Simulation summary

the titanium molybdenum boride TiMo2B2 (P4/mbm) was studied in linear response in r²SCAN, where its electron-phonon coupling strength equals 0.184.
the scandium zirconium nitride Sc4ZrN4 (I4/m) was studied in linear response in r²SCAN, where its electron-phonon coupling strength equals 0.28.
the Ba-Au-In compound Ba2AuIn5 (Amm2) was studied in linear response in PBEsol, where its electron-phonon coupling strength equals 0.48.
DyPdZn (P-62m) was studied in linear response in r²SCAN, where its electron-phonon coupling strength equals 0.68.
the calcium aluminum silicide Ca3Al2Si2 (Immm) was studied in linear response in r²SCAN, where its electron-phonon coupling strength equals 0.25.
Within linear response in r²SCAN, Ge2I3La4 (P-3m1) is found to have an electron-phonon coupling strength of 0.25.
the scandium zirconium nitride Sc3Zr5N8 (R-3m) was studied in linear response in r²SCAN, where its electron-phonon coupling strength equals 0.61.
Within linear response in r²SCAN, the Li-Au compound Li3Au13 (Im-3m) is found to have an electron-phonon coupling strength of 0.29.
Within linear response in r²SCAN, the Ca-La-In compound Ca3LaIn4 (R-3m) is found to have an electron-phonon coupling strength of 0.53.
the Tm-Ru compound TmRu2 (P6_3/mmc) was studied in linear response in r²SCAN, where its electron-phonon coupling strength equals 0.92.
BaCd4Ge2 (P42/mnm) (spin-orbit: if heavy) was studied in linear response in r²SCAN, where its electron-phonon coupling strength equals 0.84.
CaZrAs2 (R-3m) was studied in linear response in PBEsol, where its electron-phonon coupling strength equals 0.19.